| crystal | symmetry | case | method | remark | result |
|---|---|---|---|---|---|
| KAsF4 | C2 | - | DFT (PBEsol) | - | b 4.566 angstrom; unit cell dimension c 6.237 angstrom; mass per unit volume 3.034 g/cm^3; average distance d_avg from K to the 8 nearest atoms 2.835 angstrom |
| In2LiAuO4 | P-6m2 | under 4 GPa | HISS | - | volume per atom 13 Å^3/atom |
| Te3SeO8 | Ama2 | - | r2SCAN+D4 | doubtful | hole conductivity effective mass (directional harmonic mean) 1.363 m_e |
| In4NSb3 | Pmm2 | - | r2SCAN meta-GGA | - | density of states within about 0.2 eV of the Fermi energy 0.102 states/eV per atom |
| InTi2 | P6_3/mmc | - | MACE-MPA-0 (machine-learned potential) | - | volume per atom 19 Å^3/atom |
| In3BiTa4O16 | P1 | - | DFT (PBEsol) | - | volume per atom 12 Å^3/atom |
| NaGaSbH | P3m1 | - | DFT (PBEsol) | - | hole conductivity effective mass (directional harmonic mean) 0.129 m_e; VRH shear modulus G 18.32 GPa; Young's modulus E in the Hill approximation 45.21 GPa; stiffness matrix element C11 82.22 GPa; stiffness matrix element C12 27.06 GPa |
| SnAgPd2 | P4/mmm | in the unit cell of Au2AgSn | r2SCAN meta-GGA | doubtful | average vF 7.303 10⁵ m/s |